{"compound": "MgZn2O3", "space_group": "Cc", "method": "DFT (r2SCAN)", "remark": "signs depend on the cell's orientation", "piezoelectric constant d11 [pC/N]": 4.6, "piezoelectric constant d12 [pC/N]": -4.6, "piezoelectric constant d13 [pC/N]": 0.0, "piezoelectric constant d15 [pC/N]": 6.2, "piezoelectric constant d24 [pC/N]": 6.6, "piezoelectric constant d26 [pC/N]": -9.0}
{"compound": "SrGaAsO", "space_group": "P6_3mc", "method": "DFT (r2SCAN)", "remark": "signs depend on the cell's orientation", "piezoelectric constant d15 [pC/N]": 12.7, "piezoelectric constant d31 [pC/N]": 1.9, "piezoelectric constant d33 [pC/N]": -0.8}
{"compound": "Cd2Ge2As3P", "space_group": "C2", "method": "r2SCAN+rVV10 and r2SCAN", "remark": "signs depend on the cell's orientation", "piezoelectric constant d34 [pC/N]": -0.2, "piezoelectric constant d36 [pC/N]": -2.3}
{"compound": "Sr2FeAl3O8", "space_group": "P2_1", "method": "r2SCAN+U and HSE06", "remark": "signs depend on the cell's orientation", "piezoelectric constant d14 [pC/N]": -1.9, "piezoelectric constant d16 [pC/N]": -1.7, "piezoelectric constant d21 [pC/N]": 4.1, "piezoelectric constant d22 [pC/N]": -10.4, "piezoelectric constant d23 [pC/N]": -0.6, "piezoelectric constant d25 [pC/N]": -2.6}
{"compound": "r-BN", "space_group": "R3m", "method": "r2SCAN+rVV10 and r2SCAN", "remark": "signs depend on the cell's orientation", "piezoelectric constant d15 [pC/N]": 1.7, "piezoelectric constant d22 [pC/N]": -0.5, "piezoelectric constant d31 [pC/N]": 0.0, "piezoelectric constant d33 [pC/N]": -3.4}
{"compound": "Zn3Se2S", "space_group": "Cc", "method": "DFT (r2SCAN)", "remark": "signs depend on the cell's orientation", "piezoelectric constant d31 [pC/N]": 0.3, "piezoelectric constant d32 [pC/N]": 0.3, "piezoelectric constant d33 [pC/N]": -0.5, "piezoelectric constant d35 [pC/N]": 0.0}
{"compound": "AgMg2GaSe4", "space_group": "I-42m", "method": "r2SCAN+rVV10 and r2SCAN", "remark": "signs depend on the cell's orientation", "piezoelectric constant d14 [pC/N]": -8.6, "piezoelectric constant d36 [pC/N]": -6.2}
{"compound": "AlSbO4", "space_group": "I4_1md", "method": "DFT (r2SCAN)", "remark": "signs depend on the cell's orientation", "piezoelectric constant d15 [pC/N]": -0.3, "piezoelectric constant d31 [pC/N]": 0.1, "piezoelectric constant d33 [pC/N]": -0.1}
{"compound": "K(NH3)2NH2", "space_group": "C222_1", "method": "r2SCAN+rVV10 and r2SCAN", "remark": "signs depend on the cell's orientation", "piezoelectric constant d14 [pC/N]": -1.5, "piezoelectric constant d25 [pC/N]": -1.3, "piezoelectric constant d36 [pC/N]": -8.3}
{"compound": "Cu2GaBS4", "space_group": "I-4", "method": "DFT (r2SCAN)", "remark": "signs depend on the cell's orientation", "piezoelectric constant d14 [pC/N]": -1.4, "piezoelectric constant d15 [pC/N]": -0.2, "piezoelectric constant d31 [pC/N]": -1.3, "piezoelectric constant d36 [pC/N]": 0.0}
{"compound": "Ag2CdSiTe2Se2", "space_group": "C2", "method": "r2SCAN+rVV10 and r2SCAN", "remark": "signs depend on the cell's orientation", "piezoelectric constant d34 [pC/N]": -3.6, "piezoelectric constant d36 [pC/N]": -6.9}
{"compound": "La2MgZnSe5", "space_group": "Cmc21", "method": "DFT (r2SCAN)", "remark": "signs depend on the cell's orientation", "piezoelectric constant d15 [pC/N]": 0.7, "piezoelectric constant d24 [pC/N]": 4.4, "piezoelectric constant d31 [pC/N]": -0.4, "piezoelectric constant d32 [pC/N]": 3.9, "piezoelectric constant d33 [pC/N]": -0.6}
{"compound": "Cu2MgSnTe4", "space_group": "I-42m", "method": "r2SCAN+rVV10 and r2SCAN", "remark": "signs depend on the cell's orientation", "piezoelectric constant d14 [pC/N]": 2.6, "piezoelectric constant d36 [pC/N]": -0.1}
{"compound": "Ba4BiPO", "space_group": "I4mm", "method": "r2SCAN+rVV10 and r2SCAN", "remark": "signs depend on the cell's orientation", "piezoelectric constant d15 [pC/N]": -2.7, "piezoelectric constant d31 [pC/N]": -1.6, "piezoelectric constant d33 [pC/N]": 4.5}
{"compound": "BaSc2F8", "space_group": "C2", "method": "DFT (r2SCAN)", "remark": "signs depend on the cell's orientation", "piezoelectric constant d14 [pC/N]": -14.9, "piezoelectric constant d16 [pC/N]": -2.4, "piezoelectric constant d21 [pC/N]": -2.1, "piezoelectric constant d22 [pC/N]": 10.3, "piezoelectric constant d23 [pC/N]": -2.4, "piezoelectric constant d25 [pC/N]": -3.2}
{"compound": "BiTeO4", "space_group": "C2", "method": "DFT (r2SCAN)", "remark": "signs depend on the cell's orientation", "piezoelectric constant d34 [pC/N]": 12.3, "piezoelectric constant d36 [pC/N]": -17.3}
{"compound": "AgMg2InTe4", "space_group": "I-42m", "method": "r2SCAN+rVV10 and r2SCAN", "remark": "signs depend on the cell's orientation", "piezoelectric constant d14 [pC/N]": 6.0, "piezoelectric constant d36 [pC/N]": 6.6}
{"compound": "MgScAlO4", "space_group": "R3m", "method": "DFT (r2SCAN)", "remark": "signs depend on the cell's orientation", "piezoelectric constant d15 [pC/N]": 3.1, "piezoelectric constant d22 [pC/N]": 2.1, "piezoelectric constant d31 [pC/N]": 1.9, "piezoelectric constant d33 [pC/N]": -4.4}
{"compound": "NiCO4", "space_group": "P2_1", "method": "r2SCAN+U and HSE06", "remark": "signs depend on the cell's orientation", "piezoelectric constant d14 [pC/N]": -0.2, "piezoelectric constant d16 [pC/N]": -2.5, "piezoelectric constant d21 [pC/N]": -0.6, "piezoelectric constant d22 [pC/N]": 0.5, "piezoelectric constant d23 [pC/N]": -1.0, "piezoelectric constant d25 [pC/N]": 0.3}
{"compound": "CuMnInTe3", "space_group": "Cm", "method": "r2SCAN+rVV10 and PBEsol+U", "remark": "signs depend on the cell's orientation", "piezoelectric constant d11 [pC/N]": -0.3, "piezoelectric constant d12 [pC/N]": -0.3, "piezoelectric constant d13 [pC/N]": 0.1, "piezoelectric constant d15 [pC/N]": 2.1, "piezoelectric constant d24 [pC/N]": 0.2, "piezoelectric constant d26 [pC/N]": -1.6}
{"compound": "SrHfSi3O9", "space_group": "P-6c2", "method": "DFT (r2SCAN)", "remark": "signs depend on the cell's orientation", "piezoelectric constant d22 [pC/N]": 0.8}
{"compound": "AgCd2AlO4", "space_group": "I-42m", "method": "DFT (r2SCAN)", "remark": "signs depend on the cell's orientation", "piezoelectric constant d14 [pC/N]": -25.8, "piezoelectric constant d36 [pC/N]": -18.7}
{"compound": "Lu3Y5O12", "space_group": "P1", "method": "DFT (r2SCAN)", "remark": "signs depend on the cell's orientation", "piezoelectric constant d31 [pC/N]": 0.0, "piezoelectric constant d32 [pC/N]": 0.0, "piezoelectric constant d33 [pC/N]": -0.1, "piezoelectric constant d34 [pC/N]": 0.1, "piezoelectric constant d35 [pC/N]": 0.1, "piezoelectric constant d36 [pC/N]": -0.1}
{"compound": "C2H9Ag2N2S3Sb", "space_group": "Pc", "method": "r2SCAN+rVV10 and r2SCAN", "remark": "signs depend on the cell's orientation", "piezoelectric constant d11 [pC/N]": 11.7, "piezoelectric constant d12 [pC/N]": -5.4, "piezoelectric constant d13 [pC/N]": 1.2, "piezoelectric constant d15 [pC/N]": -2.7, "piezoelectric constant d24 [pC/N]": -3.0, "piezoelectric constant d26 [pC/N]": 4.4}